DFT results

| Formula | Case | Theory | La IAO atomic charge [e] | Partial charge of the coordinated NH2OH group in the intrinsic atomic orbital basis [e] | Average intrinsic atomic orbital (IAO) charge per coordinated water molecule [e] | Hydroxo ligand charge q(OH) from IAO population analysis [e] | Charge of the most positive hydrogen atom in the intrinsic atomic orbital basis [e] |
|---|---|---|---|---|---|---|---|
| aqueous [La(NH2OH)(OH)(H2O)6]²⁺ | square antiprismatic, singlet, ligand bound by 1 amine N, protonated at O on N; ligand, in any protonation state: hydroxylamine | ωB97M-V/SMD//B3LYP-D4 with no outer waters | 1.72 | 0.02 | 0.14 | -0.57 | 0.427 |